{"compound": "AgPdO3", "space_group": "Cmmm", "method": "HSE", "calculated bandgap [eV]": 0.0}